First-principles data

decomposition of CoCl$_{2}$* to CoCl* + Cl* on the Co/Si termination of CoSi(100) in the presence of preadsorbed cobalt (20.5 atoms/nm²), 1.17 nm² cell by rev-vdW-DF2 (remark: this method missed its lab check on clean surfaces' barriers; it may split as it lands) -> transition-state energy relative to the adsorbed reactant 0.10 eV